Computed values

formula & symmetry & experimental value & theory & result \\
\hline
trigonal RbAgBi2O4 & P-3m1 & - & r2SCAN & ρ 7.57 g cm⁻³ \\
cubic LiZrGa2 & Fm-3m & - & PBEsol & ρ 5.85 g cm⁻³; D(E_F) 0.52 per eV per atom \\
rhombohedral SrSn3As4 & R-3m & - & r2SCAN+rVV10 & ρ 6.22 g cm⁻³; decomposition energy ΔE_d (compound minus competing phases) 63 meV atom⁻¹; E_coh per atom 3.46 eV per atom; D(E_F) 0.19 per eV per atom \\
orthorhombic Y4SiSb2Br & Pmmm & - & r2SCAN & ρ 5.18 g cm⁻³; D(E_F) 0.293 per eV per atom \\
orthorhombic KLuF4 (potassium lutetium tetrafluoride) & Cmcm & KLuF4 (phase not stated): density = 5.2 g/cm³ & r2SCAN & ρ 4.24 g cm⁻³; E_coh per atom 5.36 eV per atom \\
trigonal Li4BaZn & P-3m1 & - & r2SCAN & ρ 2.44 g cm⁻³; E_coh per atom 1.66 eV per atom; D(E_F) 0.593 per eV per atom \\
cubic Ti2MoRh & Fm-3m & - & r2SCAN & ρ 8.15 g cm⁻³; decomposition energy ΔE_d (compound minus competing phases) 25 meV atom⁻¹; E_coh per atom 5.65 eV per atom; D(E_F) 0.95 per eV per atom \\
orthorhombic MgH2 (magnesium dihydride) & Pbcn & MgH2 (P42/mnm): density = 1.44 g/cm³, cohesive energy = 2.27 eV per atom & r2SCAN+rVV10 & ρ 1.47 g cm⁻³; decomposition energy ΔE_d (compound minus competing phases) 22 meV atom⁻¹; E_coh per atom 2.42 eV per atom \\